Crystal & Symmetry & Case & Theory & Result & experimental value \\
\hline
In4Sb3P & P-43m & - & SCAN & energy of mixing from InP and InSb in the F-43m structure 38.15 meV/atom & - \\
α-GeTe & R3m & -1% biaxial strain in the (0001) plane & DFT (r2SCAN) & lattice constant a 4.145 Å; lattice constant c 11.17 Å; density 6.003 g/cm³; mean distance to the nearest neighbour 2.800 Å; shortest distance from Te to its first shell of neighbours 2.800 Å; longest distance from Te to its first shell of neighbours 3.297 Å & unstrained GeTe (R3m): density = 6.14 g/cm³; unstrained GeTe (rhombohedral, R3m): a = 4.17, c = 10.71 Å \\